Calculated properties

At the r2SCAN shifted to the HSE06 gap level, BaLuSi4N7 in P63mc shows a n(E ⊥ c) at 589 nm of 2.21 and a n (E ∥ c, λ = 589 nm) of 2.22.

At the r2SCAN+rVV10 shifted to the HSE06 gap level, monoclinic Bi₂MoO₄(TeO₃)₂ in C2/c shows a RI at 589 nm (along b) of 2.38, a n(589 nm) for E ⊥ bc of 2.43 and a n (E ∥ c, λ = 589 nm) of 2.49.

At the r2SCAN+rVV10 shifted to the HSE06 gap level, monoclinic Tl₃O(OH) in C2/m shows a RI at 589 nm (along b) of 2.73, a n (E ∥ c, λ = 589 nm) of 2.87 and a n(589 nm) for E ⊥ bc of 3.23.

At the r2SCAN shifted to the HSE06 gap level, tetragonal Cd₃BeS₄ in I4̄2m shows a n(E ⊥ c) at 589 nm of 2.43 and a n (E ∥ c, λ = 589 nm) of 2.41.

According to r2SCAN+rVV10 shifted to the HSE06 gap, monoclinic BaGeS₃ in P2₁/c has a n(589 nm) at 27° from c of 2.32, a refractive index at 589 nm for light polarized at 43° to a of 2.42 and a RI at 589 nm (along b) of 2.46.

At the r2SCAN shifted to the HSE06 gap level, PbLu2F8 in C2/m shows a n(589 nm) at 25° from c of 1.68, a refractive index at 589 nm for light polarized at 14° to a of 1.69 and a RI at 589 nm (along b) of 1.70.

At the r2SCAN shifted to the HSE06 gap + SOC level, BiZrSbO6 in P-31c shows a n(E ⊥ c) at 589 nm of 2.27 and a n (E ∥ c, λ = 589 nm) of 2.22.

According to r2SCAN shifted to the HSE06 gap, triclinic Na₂PdSnF₈ in P1̄ has a refractive index n at 44° from [010] (λ = 589 nm) of 1.43, a n(589 nm) at 26° from c of 1.49 and a refractive index at 589 nm for light polarized at 44° to a of 1.54.

According to r2SCAN shifted to the HSE06 gap, monoclinic Y₄N₂Te₂S in C2/m has a RI at 589 nm (along b) of 2.42, a n(589 nm) nearly ⊥ ab of 2.93 and a refractive index at 589 nm for light polarized at 6° to a of 3.11.

At the r2SCAN+rVV10 shifted to the HSE06 gap level, triclinic C₁₆H₁₇NO₆ in P1̄ shows a refractive index at 589 nm for light polarized at 20° to a of 1.60, a refractive index n at 29° from [010] (λ = 589 nm) of 1.79 and a n(589 nm) at 49° from c of 1.82.

According to r2SCAN+U shifted to the HSE06 gap, MgVP2O7 in P21/c has a n(589 nm) at 51° from c of 1.67, a refractive index at 589 nm for light polarized at 28° to a of 1.68 and a RI at 589 nm (along b) of 1.68.

At the r2SCAN+U+rVV10 shifted to the HSE06 gap level, monoclinic CoMnO₄ in P2/m shows a refractive index at 589 nm normal to the ab plane of 2.42, a refractive index along the a axis at 589 nm of 3.10 and a RI at 589 nm (along b) of 3.11.

At the r2SCAN+rVV10 shifted to the HSE06 gap level, monoclinic PbSn₃S₄ in Pm shows a n(589 nm) nearly ⊥ ab of 4.37, a refractive index at 589 nm for light polarized at 9° to a of 4.68 and a RI at 589 nm (along b) of 5.25.

According to r2SCAN+rVV10 shifted to the HSE06 gap, Tl2PuSbTe4 in P2/m has a n(589 nm) at 32° from c of 4.85, a refractive index at 589 nm for light polarized at 50° to a of 5.15 and a RI at 589 nm (along b) of 5.29.

At the r2SCAN+U shifted to the HSE06 gap level, monoclinic CuMn₅(PO₄)₄ in P2₁ shows a RI at 589 nm (along b) of 1.76, a n(589 nm) at 40° from c of 1.85 and a refractive index at 589 nm for light polarized at 31° to a of 1.92.

Experimentally, Rb2SeO4 (Pnma) has a refractive index of 1.5537 (orthorhombic, single crystal, at 589 nm, middle principal value) and a refractive index of 1.5515 (orthorhombic, single crystal, at 589 nm, least principal value). At the r2SCAN shifted to the HSE06 gap level, orthorhombic Rb₂SeO₄ in Pnma shows a refractive index along the a axis at 589 nm of 1.62, a RI at 589 nm (along b) of 1.61 and a n (E ∥ c, λ = 589 nm) of 1.61.

As measured, YVO4 (I41/amd) has a refractive index of 2.13 (single crystal, along c). As measured, YVO4 (tetragonal, I41/amd) has a refractive index of 1.958 (single crystal, at 1060 nm, in the basal plane). At the r2SCAN shifted to the HSE06 gap level, tetragonal YVO₄ in P4/nbm shows a n(E ⊥ c) at 589 nm of 2.21 and a n (E ∥ c, λ = 589 nm) of 2.38.

According to r2SCAN shifted to the HSE06 gap, BaTmPuO6 in P-31c has a n(E ⊥ c) at 589 nm of 2.17 and a n (E ∥ c, λ = 589 nm) of 2.02.

According to r2SCAN+rVV10 shifted to the HSE06 gap, monoclinic Cs₄Pr₆OsI₁₃ in C2/m has a RI at 589 nm (along b) of 2.43, a refractive index at 589 nm for light polarized at 6° to a of 2.43 and a n(589 nm) nearly ⊥ ab of 2.54.

According to r2SCAN shifted to the HSE06 gap, monoclinic Sr₂AlPaO₆ in P2₁/c has a RI at 589 nm (along b) of 1.93, a n(589 nm) at 16° from c of 1.93 and a refractive index at 589 nm for light polarized at 19° to a of 1.94.

At the r2SCAN shifted to the HSE06 gap level, monoclinic Na₂MgHfS₄ in P2/m shows a n(589 nm) at 34° from c of 2.32, a refractive index at 589 nm for light polarized at 16° to a of 2.53 and a RI at 589 nm (along b) of 2.62.

At the r2SCAN+rVV10 shifted to the HSE06 gap level, Ag3BiCl7 in Cm shows a n(589 nm) at 5° from c of 1.79, a RI at 589 nm (along b) of 1.84 and a refractive index at 589 nm nearly parallel to a* of 2.07.

According to r2SCAN shifted to the HSE06 gap, YB3O6 in Pca21 has a refractive index along the a axis at 589 nm of 1.80, a RI at 589 nm (along b) of 1.79 and a n (E ∥ c, λ = 589 nm) of 1.81.

At the r2SCAN shifted to the HSE06 gap level, rhombohedral CsEu(SeO₄)₂ in R3̄ shows a n(E ⊥ c) at 589 nm of 1.65 and a n (E ∥ c, λ = 589 nm) of 1.68.